{"formula": "Au (gold)", "sg": "Fm3̄m", "case": "substitutional Zr on the Au site at the 1/2⟨110⟩ 60° dislocation, b = 1/2⟨110⟩, line direction ⟨110⟩, slip plane (111), defect spacing of 8.7 Å along the line", "xc": "PBEsol", "shortest interatomic distance to Zr in the bulk crystal [Å]": 2.87, "Löwdin atomic charge on Zr (bulk) [e]": -0.11}